Calculated properties

crystal & case & theory & remark & binding energy of H (positive for bound) referenced to the H interstitial 4.8 Å deep in GaN, E_F at midgap of GaN [eV] & energy to release H into an interstitial site 4.8 Å into GaN, Fermi level at the GaN conduction-band minimum [eV] \\
\hline
H-decorated V_Ga near the SiO2/polar-face GaN interface & 3.3 Å deep in GaN, interface 1, Ga-face (0001) GaN/SiO2 & r2SCAN meta-GGA & one site in one model; not checked against measurements & 3.55 & 3.73 \\